Computed values

amorphous In-Zn mixed oxide with a molar In-to-Zn ratio of 2:1, Zn atom (bonded to 5 O; 3.89 Å from the defect) at interstitial H (charge -1; as H on metal; nearest metals Zn at 1.8 Å, In at 1.9 Å, Zn at 2.3 Å, Zn at 2.9 Å and In at 3.5 Å); LAK on r2SCAN geometries (remark: such values missed their lab check; a learned potential made the glass; usually not the lowest form at this charge); ⁶⁷Zn quadrupolar coupling constant C_Q: 16.1 MHz
alpha-alumina (space group R-3c), Cl_{O}-Zn_{Al} complex, charge +1, spin 1/2, about C1 symmetry, nucleus: Cl with 3 Al at 2.14 to 2.25 Å and 1 Zn at 2.41 Å, part of the defect, 2.7 Å from the atom with the most spin; DFT-HSE06 (remark: the isotropic part lacks core polarization; in a test radical the isotropic part was over 25% off the all-electron value); ³⁵Cl principal hyperfine coupling constant of smallest magnitude: -1.23 MHz; ³⁵Cl A-tensor eigenvalue with the middle absolute value: -1.27 MHz; ³⁵Cl A-tensor eigenvalue with the largest absolute value: 5.26 MHz
wurtzite beryllium oxide (space group P63mc), Pd diffusing interstitially, path: the lowest for long-range travel within one plane, charge 0; DFT-r2SCAN (remark: not checked against measurements); activation energy for migration under hydrostatic strain, volume change -1.5%: 0.653 eV; activation energy for migration under hydrostatic strain, volume change +1.5%: 0.592 eV; migration barrier Em (ε_biaxial = -2%, (001) plane): 0.634 eV; diffusion barrier for the most favourable orientation under uniaxial [100] loading, strain -1%: 0.640 eV; diffusion barrier for the most favourable orientation under uniaxial [100] loading, strain +1%: 0.614 eV
[Pb(C3H2O4)(H2O)3] = [Pb(C3H2O4)(OH)(H2O)2]⁻ + H⁺ in aqueous solution, ligand, in any protonation state: malonate; r2SCAN-D4/SMD//B3LYP-D4 with no outer waters and a literature proton hydration energy (remark: the same calculation in ωB97M-V/SMD missed its lab check; the method's mean absolute error on like measurements is 4.0 log units); −log Ka at 25 °C: 11.2
reaction CoCp(CO)2* → CoCp(CO)* + CO* on Si-terminated CoSi2(111) precovered with 2.7 N(CH3)2 per nm², in-plane cell area 1.49 nm²; rev-vdW-DF2 (remark: this method missed its lab check on clean surfaces' barriers); reaction barrier measured from the adsorbed reactant: 0.47 eV; transition-state level on the energy profile, with the gas-phase reactant as zero: -0.73 eV; ΔETS relative to the clean surface (gas-phase reference for both): -0.26 eV
gas-phase ion-pair formation e⁻ + ZrCl(NMe2) → ZrCl⁻ + NMe2⁺ (rearranged) + e⁻; B2GP-PLYP-D3(BJ)//ωB97X-D3(BJ) (remark: not checked against measurements; a ground state's spin is unsure; spin-contaminated); minimum energy thermochemically required for the reaction at 0 K: 8.84 eV
ZrSi2 (space group Cmcm), interstitial Ar, most stable site, Ar takes a site of Si and pushes that atom out, Ar next to 2 Zr and 7 Si, host Si displaced off the lattice sites; DFT-r2SCAN; minimum Ar-Zr distance: 2.46 Å; minimum Ar-Si distance: 2.66 Å; distance from Ar to the nearest ideal Si lattice site (vacant): 0.69 Å
intermediate of the gas-phase ligand exchange Sc(Me-amd)Cp2 + AlCl3 → ScCp2Cl + Al(Me-amd)Cl2, singlet, with both the old and the new bonds; Me-amd: N,N'-dimethylacetamidinate; PW6B95-D3(BJ)//ωB97X-D3(BJ) (remark: not checked against measurements); ΔH(298 K) relative to separated reactants: -185.5 kJ mol⁻¹
the gas-phase ligand exchange InCl3 + In(CH3)3 → In(CH3)Cl2 + In(CH3)2Cl; PW6B95-D3(BJ)//ωB97X-D3(BJ) (remark: not checked against measurements); reaction enthalpy ΔHr (298 K): -64.1 kJ mol⁻¹
gas-phase reaction Ru(cyclo[CHCHCHCHN])(EtCp) + Si(OH)3(Si(OH)3) → Ru(cyclo[CHCHCHCHN])(Si(OH)3) + Si(OH)3(cyclo[C(CH2CH3)CHCHCHCH]), second reactant: a molecular model of an oxygen vacancy, which is an Si-Si bond; surface modeled: silica; ωB97X-D3(BJ); length of the newly formed Ru–Si bond in the first product: 2.27 Å; Mayer bond order (MBO) of the newly formed Ru–Si bond in the first product: 1.01; Hirshfeld atomic charge of ruthenium in product 1: 0.26 e
2-atom Sb cluster on Ru(0001) covered by a full monolayer of H in fcc hollow sites, best structure from the search, no reaction with the substrate; DFT-PBEsol (remark: the same calculation in r2SCAN+rVV10 missed its lab check; includes the adatoms' reaction with the surface's H); Eb = [n E_adatom/slab − E_cluster/slab − (n − 1) E_slab]/n: -0.01 eV; E_(N−1) + E1 − EN (adsorbed clusters and isolated adatom): -0.02 eV
P_Si with additional H near the SiO2/Si(001) interface of model 3, 7.7 angstroms inside the silicon from interface 1; HISS (remark: one site in one model; a metastable level in HSE06; the passivant doesn't stay bonded at the defect; the same calculation in HSE06 missed its lab check); Et − Ev (+1/0), Si: 0.38 eV
clean (-111)-oriented monoclinic ZrO2 surface, surface Zr atom (bonded to 6 O, and to S of the adsorbate; 1.3 Å below the adsorbate-free surface's top heavy atom) beside reacted MeSH (split into CH3S (on Zr) and H (on O)), at a coverage of 0.75/nm²; PBEsol ΔSCF on r2SCAN+rVV10 geometries (remark: its lab check passed, but had no case like this; other products may be lower; less sure for a transition metal in a compound); zirconium 3d5/2 core-electron binding energy shift (ΔCEBE) from the same level in the substrate: -0.19 eV
AlCl(ads) → Al(ads) + Cl(ads) on RhAl(110) (Al/Rh termination) with 8.9 O nm⁻² preadsorbed, in-plane cell area 1.01 nm²; harmonic transition-state theory on rev-vdW-DF2 (remark: this method missed its lab check on clean surfaces' barriers; the surface itself rearranges; the saddle has no imaginary mode on a rigid slab; the layer rearranges into a higher form than its reference, and a lower one may exist; may include a further rebuilding of the surface); log10 of the reverse rate constant in s⁻¹ at 300 °C, per site at unit coverages: 4.3
low-cristobalite SiO2(101) (single-silanol coverage: 4.9 nm⁻²), band of the antisymmetric deformation of CH3 bonded to Si (6 modes per cell) at the reacting site before the step O-SiMe3* + AlCl3 → O-AlCl2* + SiMe3Cl (earlier: SiMe3(NMe2) binds at O-H and loses NMe2 as HNMe2), in-plane cell area of 1.6 nm²; r2SCAN+rVV10 (remark: not checked against measurements); IR intensity per cell with the field normal to the surface: 10 km/mol
NH2O⁻ attack in aqueous solution that breaks the Si–Si bond of SiH-Si at a (111)-type corner of a ten-atom silicon cage passivated with hydrogen, 3 additional explicit H₂O, etchant at 1 mol L⁻¹, associative reaction path; ωB97M-V/C-PCM//B3LYP-D4 (remark: this method missed its lab check); Gibbs free energy of the reactant complex relative to the separated reactants at 25 °C: 34.4 kJ mol⁻¹; ΔG_TS1 relative to the sum of the isolated reactants (Si–O bond making, T = 25 °C): 34.0 kJ mol⁻¹; Gibbs free energy of the first intermediate (adduct) relative to the separated reactants at 25 °C: 1.2 kJ mol⁻¹; G(INT2) − G(separated reactants) at 25 °C (bond broken, new group on the center): 30.2 kJ mol⁻¹; free energy of the H-transfer transition state TS3 relative to the isolated reactants at 25 °C: 67.5 kJ mol⁻¹; Gibbs free energy of the product complex relative to the separated reactants at 25 °C: -40.8 kJ mol⁻¹